Simulation summary

trigonal GaIn2Na3O6 [#162], -2% uniaxial strain along [0001] by r2SCAN+rVV10+SOC -> energy relative to the unstrained structure 3.487 meV/atom, longitudinal stress in uniaxial tension (+) or compression (−) -4.803 GPa
tetragonal TiSi4C5 [#82], +2.4% biaxial strain in the (001) plane by r²SCAN -> energy relative to the unstrained structure 13.09 meV/atom, direction-averaged in-plane stress σ_ip (positive for tension) 7.823 GPa